According to r2SCAN ΔSCF, an antimony–gallium divacancy in zinc-blende gallium(III) antimonide (F$\bar{4}$3m) (charge -2, atom: Sb with 3 Ga at 2.64 Å, 2.3 Å from the defect) (remark: such values missed their lab check, which had only other elements; one k-point can split like atoms by about 0.3 eV) has a change in antimony 3d binding energy from its perfect-crystal value of -0.97 eV, an initial-state term of ΔE$_{B}$(Sb 3d) (defective minus perfect crystal) of -0.94 eV and a ΔE$_{B}$(Sb 3d) due to final-state effects (vs. the pristine host) of -0.03 eV. According to rev-vdW-DF2, the band of the antisymmetric Ga-N stretch of N bonded to three Ga and Hf (mixed with the symmetric Hf-N stretch of N bonded to three Ga and Hf; the highest in wavenumber of 3 such; one mode per cell) at the reacting site after the step HfCl4 → HfCl3* + Cl* on GaN(10$\bar{1}$0), clean surface (simulation cell of 1.0 nm²) (remark: not checked against measurements; the product may have lower forms) has an I$_{IR}$ per cell (E ⊥ surface) of 26 km/mol. According to r2SCAN+rVV10 on rescaled PBEsol geometries, the (30-31) surface of Co (P63/mmc) (unreconstructed, terrace ending in a close pair of planes, vicinal to (10-10), second lowest-energy edge termination in PBEsol, whose least coordinated atom is Co with 6 neighbours) (remark: not checked against measurements) has an electron work function of 4.5 eV. Measurements on Co (phase not stated) find a work function of 5 eV (typical literature value). According to DFT (r2SCAN), C on O's site near the interface of amorphous Al2O3 on amorphous InGaZnO4 (3.5 Å into the amorphous InGaZnO4 from interface 2) (remark: one site in one model; shallow levels aren't counted; includes a wider rearrangement of the stack) has an equilibrium charge state over the entire bandgap of amorphous InGaZnO$_{4}$ of 6 e. According to PBEsol on r2SCAN geometries, the recoil ejection of GeF3 from the surface of initially bare Ge(100), with buckled dimers (p(2×2)), then modified (added F: 15.6 per nm²) (kick along the outward normal to the group GeF3 as a whole, which has 1 Ge-Ge bond to the surface and whose Ge lies 1.12 Å below the highest atom, 1.28 nm² cell at 0 K) (remark: the same calculation in r2SCAN missed its lab check on differences between elements' cohesive energies) has a frozen-geometry removal energy E$_{rem}$ of neutral GeF$_{3}$ of 2.70 eV. According to r2SCAN with HSE06 band edges, Cr on the Zn site in cubic ordered Mg$_{0.125}$Zn$_{0.875}$Se (F$\bar{4}$3m) (ordered compound, not a random alloy, Wyckoff site 4b, 4 × Se at d$_{avg}$ = 2.47 Å) (remark: less sure for a partly filled d or f shell; a charge may not be stable; the host's gap may be too narrow; this method missed its lab check) has a trap level E$_{t}$ − E$_{v}$ (+2/+1) of 0.10 eV and a trap depth E$_{c}$ − E$_{t}$ (+2/+1) of 2.39 eV. According to HSE06-D3(BJ)//r2SCAN+rVV10, the etch step H(g) → H (on the site's own C), with the surface's Si-C (the named bond) parted, which frees CH4 (the first reaction of H• near the C-Si back bond of (*Si)CH3; once the site has reacted with 2 H2) on hydrogen-terminated 4H-SiC(000$\bar{1}$) with one C-H bond per top-layer C atom (in-plane cell area of 0.98 nm²) (remark: this method missed its lab check on barriers; another bond may react more easily; on the hexagonally stacked one of this polytype's two terraces; semilocal DFT tends to lower or remove radicals' barriers) has a reaction barrier measured from the adsorbed initial state of 0.34 eV, a relative TS energy (separated reactants = 0) of 0.30 eV, a reverse activation energy of 3.00 eV and an overall forward barrier (maximum energy rise between any two states in reaction order) of 0.34 eV. At the HISS level, N substituting for O near the interface of SiO$_{2}$ on Si$_{3}$N$_{4}$ (within a-SiO$_{2}$, 5.2 Å beyond interface 2, first shell of 2 Si) (remark: one site in one model; one charge is only metastable; the same calculation in HSE06 missed its lab check) shows a trap energy E$_{T}$ − E$_{V}$ for the +1/0 transition, with respect to the a-Si$_{3}$N$_{4}$ valence band of -0.93 eV. According to ωB97M-V/C-PCM//B3LYP-D4, the aqueous cleavage of the Si-C bond of SiF3-CH2OH (a cluster model of a low-k film, as made or after a plasma) by F⁻ (3 further explicit waters, etchant at 1 mol/L, associative path) (remark: this method missed its lab check) has a free energy of activation ΔG$_{act}$ (25 °C, max. rise from reactants or any prior minimum) of 121.7 kJ mol⁻¹ and a log10 of the Eyring rate constant per bond (s⁻¹) at 25 °C and 1 M etchant of -8.5. According to r2SCAN+rVV10, the removal of one surface atom as SiF2(g) on Si(111) surface with every top-layer Si capped by one OH, after 5.2 OH per nm² are exchanged for F (cell area 1.15 nm²) (remark: not checked against measurements; an upper bound) has a lowest-energy removal cost among the sites examined, any ligands taken off the surface of 5.24 eV. At the harmonic transition-state theory on rev-vdW-DF2 level, the reaction Ni(tmeda)Cl2* → Ni(CH3N(CH3)CH2CHN(CH3)CH3)Cl2* + H* on Ni/Si-terminated NiSi(010) (axes b < a < c) (tmeda: tetramethylethylenediamine) (remark: this method missed its lab check on barriers; the surface itself rearranges; the path may rise further; a lower path, on which other bonds change too, may exist; it probably has a faster way to split; only an estimate, as no saddle converged; further bonds break past the saddle) shows a lg(k$_{fwd}$/s⁻¹) at 200 °C of -1.4, a lg(k$_{fwd}$/s⁻¹) at 300 °C of 1.2, a lg(k$_{fwd}$/s⁻¹) at 400 °C of 2.9, a common logarithm of the rate constant of the back reaction in s⁻¹ per site, at 300 °C and unit coverages of -1.0 and a log10 of the probability of reaction per surface impingement from the gas at 300 °C of 0.0. At the HSE06 on r2SCAN geometries level, a Zn atom (bonded to 4 O; 3.75 Å from the defect) at an O vacancy holding one H (charge +1; as H on metal; the missing O was bonded to 1 Ga and 2 Zn; nearest metals Ga at 1.7 Å, Zn at 1.9 Å, Zn at 3.3 Å, Zn at 3.3 Å and Ga at 3.3 Å) in Ga-Zn-O in the amorphous phase (Ga:Zn at. ratio 1:2) (remark: such values missed their lab check; a learned potential made the glass) shows a nuclear quadrupole coupling constant C_Q of ⁶⁷Zn of 30.3 MHz. According to LAK ΔSCF on r2SCAN geometries, a Mo atom (bonded to 1 O at 2.47 Å, 1 Cl at 2.48 Å and 9 Mo at 2.53 to 3.23 Å; bonded to the added Cl; in the electrode's outer plane) at interstitial Cl (2.2 Å into the amorphous Al2O3 from the electrode's outer plane) in a stack of a-Al$_{2}$O$_{3}$ between two Mo(110) contacts (6.2 extra O/nm²) (remark: atoms' shifts narrowly missed their lab check; one small model of the interface; the stack has a lower, rebuilt form; includes a wider rearrangement of the stack) has an E$_{B}$(Mo 3d, with defect) − E$_{B}$(Mo 3d, same atom without defect) of -0.39 eV. According to r2SCAN with HSE06 band edges, Ru on the C site in orthorhombic Si$_{2}$CN$_{4}$ (silicon carbodiimide nitride) (Aea2) (remark: less sure for a partly filled d or f shell; an unsure finite-size correction; the carriers may be the host's own; a charge may not be stable; the host's gap may be too narrow) has a trap level E$_{t}$ − E$_{v}$ (−2/−3) of 5.09 eV, a trap depth E$_{c}$ − E$_{t}$ (−2/−3) of 0.68 eV, a trap level E$_{t}$ − E$_{v}$ (−3/−4) of 5.47 eV and a trap depth E$_{c}$ − E$_{t}$ (−3/−4) of 0.31 eV. According to HSE06 on r2SCAN geometries, an O atom (neighbours In at 2.07 Å (which has 5 O), In at 2.11 Å (6 O), In at 2.11 Å (4 O); 3.25 Å from the defect) at an O vacancy holding one H (charge 0; as H on metal; the missing O was bonded to 3 In; nearest metals In at 2.0 Å, In at 2.0 Å, In at 2.3 Å, Zn at 2.8 Å and Zn at 3.0 Å) in amorphous In-Ga-Zn oxide (In:Ga:Zn = 4:2:3) (remark: a learned potential made the glass; it may ionize in a larger cell; this form is never the stable one in HSE06) has a local s spin magnetization inside the PAW sphere of 0.007 electrons and a p contribution to the atom's net spin in its projector augmented-wave (PAW) sphere of 0.040 electrons. According to r2SCAN molecular dynamics, the recoil ejection of Hf from the surface of ($\bar{1}$11) surface of monoclinic HfO$_{2}$, hydroxylated with 2.3 terminal and 2.3 bridging OH groups per nm², after exchange of OH for F at 3.1 per nm² (kick along the outward normal to the Hf atom, which has 6 Hf-O and 1 Hf-F bonds to the surface and lies 2.01 Å below the highest atom, 1.31 nm² cell at 0 K, one trajectory after a recoil of 24.01 eV, the departing fragment being the kicked atoms with any ligands that hung on them, less any that have broken away) has a force pulling the departing fragment back at t = 10.3 fs of 6.52 eV/Å, a force pulling the departing fragment back at t = 20.8 fs of 8.09 eV/Å, a force pulling the departing fragment back at t = 32.8 fs of 8.13 eV/Å, a force pulling the departing fragment back at t = 46.3 fs of 8.37 eV/Å, a force pulling the departing fragment back at t = 64.3 fs of 6.57 eV/Å and a force pulling the departing fragment back at t = 86.8 fs of 8.33 eV/Å. According to DFT (r2SCAN), rs-GaN with 16.7 cation% Li and 16.7 cation% Nb (relaxed lattice parameters and positions (zero stress), one Ga$_{32}$Li$_{8}$Nb$_{8}$N$_{48}$ SQS, no configurational averaging) (remark: the same calculation in r2SCAN+rVV10 missed its lab check) has a ΔE vs. wurtzite (B4) of 337.3 meV per formula unit. At the r2SCAN+rVV10 with HSE06 band edges + a polaron self-interaction correction level, As on the Te site in cubic ordered Mg$_{0.75}$Cd$_{0.25}$Te (P$\bar{4}$3m) (ordered phase of the alloy) (remark: this method missed its lab check on levels) shows a zero-phonon transition energy for electron capture by the q = 0 defect of 1.89 eV, a relaxation energy for electron capture in charge state 0 of 0.45 eV, a mean phonon energy ħω for electron capture at q = 0 of 27 meV, a lower bound on the Huang–Rhys factor S for electron capture in charge state 0 of 16.2, a classical energy barrier to non-radiative electron capture by the defect in charge state 0 of 1.17 eV and a PL band width W(300 K) for electron capture by the 0 state of 0.37 eV. According to ωB97X-D3(BJ), the transition state of the gas-phase ligand exchange MoCp2Cl2 + Al(CH3)3 → Mo(CH3)Cp2Cl + Al(CH3)2Cl (singlet path) (remark: spin-contaminated) has an Al-Cl distance (forming bond) of 2.30 Å and an Al–Cl Mayer bond order (forming bond) of 0.64. At the HISS level, Sn on In's site next to Zn on Ga's site in InGaZnO4 (P2/m) (with its cations ordered, on the In site with 6 O neighbours at a mean 2.19 Å, net spin 1 μB at charge +1 and 0 μB at charge 0) shows a configuration coordinate displacement ΔQ for the +1/0 transition of 3.00 amu^½ Å and a maximum atomic displacement between charge states +1 and 0 of 0.17 Å. According to transition-state theory with Eckart tunneling on ωB97M-V//ωB97X-D3(BJ), the gas-phase reaction SiH$_{2}$I$_{2}$ + HBr → SiHBrI$_{2}$ + H$_{2}$ (remark: this method missed its lab check on rates) has a decadic logarithm of the reaction rate constant in cm³ per molecule per second at 100 °C in the high-pressure limit of -34.9, a decadic logarithm of the reaction rate constant in cm³ per molecule per second at 200 °C in the high-pressure limit of -30.3, a decadic logarithm of the reaction rate constant in cm³ per molecule per second at 300 °C in the high-pressure limit of -27.2 and a decadic logarithm of the reaction rate constant in cm³ per molecule per second at 400 °C in the high-pressure limit of -25.0. At the LDA on r2SCAN+rVV10 geometries level, (001)-oriented polar orthorhombic ZrO$_{2}$ (space group Pca2_1) between short-circuited (110)-oriented aluminum electrodes (8 cation planes thick, fcc Al strained to fit the film, abrupt single-domain model, polarization counted from cubic fluorite, polarized from bottom to top, with one O moved from the film's outermost layer into the electrode at the bottom interface, one per 80 Å², neutral cell) (remark: the same calculation in r2SCAN+rVV10 missed its lab check; the electrode is strained by up to 6.5%; an electrode reconstructed) shows an energy to transfer that O atom into the electrode of 0.72 eV. At the DFT (r2SCAN) level, a defect pair of N on the S site and C on the S site in 2H-tungsten(IV) sulfide (2H polytype, at the measured lattice, charge -1, C3v symmetry, local vibrational mode: the 2nd highest of 4, shared by the defect's C and N) shows a Δω$_{harm}$ (¹⁴N → ¹⁵N at the defect N) of -7.7 cm-1 and a harmonic vibrational frequency shift on substituting ¹³C for the defect's ¹²C of -14.6 cm-1. At the DFT (PBEsol) level, polar orthorhombic (Pca21) Hf0.5Zr0.5O2 with Ca on 6.25% of the cation sites and compensating vacancies on 3.12% of the O sites ((001) film at +2% biaxial strain, one quasi-random Hf15Zr15Ca2O62 cell, uniform polarization reversal with the polar and spacer layers swapping roles) (remark: the same calculation in r2SCAN+rVV10 missed its lab check; real films switch at far lower fields) shows an ideal coercive field from the steepest point of the switching energy profile, forward of 12.2 MV/cm and an intrinsic switching field from the maximum slope of the energy path, backward of 13.1 MV/cm. At the HSE06 on r2SCAN+rVV10 geometries level, monoclinic P21/c Hf$_{0.5}$Zr$_{0.5}$O$_{2}$ co-doped with Sr (6.25%) and Ta (12.5%) on the cation sublattice (relaxed lattice parameters and positions (zero stress), one Hf$_{13}$Zr$_{13}$Ta$_{4}$Sr$_{2}$O$_{64}$ SQS, no configurational averaging) (remark: not checked against measurements) shows an energy of the highest filled state with respect to the polar Pca2_1 phase's, with the anions as the alignment reference of -0.01 eV and a conduction band minimum relative to that of the polar Pca21 phase (aligned at the anions) of -0.06 eV. According to r2SCAN+rVV10, polar Pca2₁ ZrO$_{2}$ containing Sr on 6.25% of cation sites together with compensating O-site vacancies on 3.12% of O sites ((001) thin film, -2% epitaxial strain, one Zr$_{30}$Sr$_{2}$O$_{62}$ SQS supercell, lowest unconstrained path found for ferroelectric switching of 32 f.u.) has a transition-state cell volume normalized per cation site of 33.49 Å³ and a theoretical bandgap energy (at the transition state) of 4.0 eV. At the RPBE//rev-vdW-DF2 level, the reaction TiCpCl3* + H* → TiCl3* + CpH* on Si-terminated C54-TiSi2(111) precovered with 13.9 H per nm² (1.36 nm² cell) (remark: the barrier may be too high, as the path starts above the reactants' lowest state; the surface itself rearranges; the layer rearranges into a higher form than its reference, and a lower one may exist; may include a further rebuilding of the surface; the clean surface's value is doubtful; only an estimate, as no saddle converged; further bonds break past the saddle) shows a ΔE$_{a}$,app (covered − clean), with gas-phase reference states of 2.00 eV. At the rev-vdW-DF2 level, the band of the O-H stretch of OH bonded to Si (one mode per cell) at the reacting site before the step O-SiMe3* + ZrCp(NMe2)3 → O-Zr(C5H5)(NMe2)2* + SiMe3(NMe2) (earlier: SiMe3(NMe2) binds at O-H and loses NMe2 as HNMe2) on hydroxylated (101) face of α-cristobalite SiO$_{2}$ with 4.9 OH nm⁻² present as single silanols (simulation cell of 1.6 nm²) shows a mean bond length ⟨r⟩ of the stretching bonds of 0.974 Å. According to harmonic transition-state theory on r2SCAN+rVV10//rev-vdW-DF2, bond scission in SiH$_{3}$N(CH$_{3}$)$_{2}$* to give N(CH$_{3}$)$_{2}$* and SiH$_{3}$* on the CoSi(100) slab terminated by Co and Si and precovered with silicon at 13.7 atoms/nm² (A = 1.17 nm²) (remark: the same calculation in rev-vdW-DF2 missed its lab check on clean surfaces' barriers; the slab's lower magnetic state isn't used; may be too fast, as any rise to the separated fragments isn't counted) has a lg(k$_{fwd}$/s⁻¹) at 200 °C of 8.0, a lg(k$_{fwd}$/s⁻¹) at 300 °C of 8.8, a lg(k$_{fwd}$/s⁻¹) at 400 °C of 9.3 and a log10 of the probability of reaction per surface impingement from the gas at 300 °C of -0.6. At the HSE06 on r2SCAN geometries level, a Zn atom (neighbours O at 1.93, 1.98 and 2.04 Å; H at 1.70 Å; nearest metal In at 2.88 Å; 1.7 Å from the defect) at an O vacancy holding one H (charge -1; as H on metal; the missing O was bonded to 2 In, 1 Ga and 1 Zn; nearest metals In at 1.7 Å, Zn at 2.2 Å, Ga at 2.3 Å, In at 3.1 Å and Ga at 3.4 Å) in amorphous In-Ga-Zn oxide (In:Ga:Zn = 2:3:1) (remark: such values missed their lab check; a learned potential made the glass; it may ionize in a larger cell; metals trap two of the electrons, and in HSE06 such forms are almost never as stable as charge +1) shows a nuclear quadrupole coupling constant C_Q of ⁶⁷Zn of -18.4 MHz and a η$_{Q}$ of 0.80. At the optB88-vdW//rev-vdW-DF2 level, adsorbed CH$_{3}$O → adsorbed CH$_{3}$ + adsorbed O on η2-CuAl(001) with Al/Cu termination, lattice axes labelled so that b < c < a (remark: not checked against measurements) shows a Δ$_{r}$E for separately adsorbed species of -1.02 eV. According to DFT (r2SCAN), interstitial O paired with W substituting for Ru in hexagonal Ru (elemental ruthenium) (P6$_{3}$/mmc) (supercell size: 96 sites) (remark: not checked against measurements; the interaction reaches far, so further shells and periodic images may matter) has a binding energy of the lowest-energy configuration found (positive = attractive) of 0.378 eV.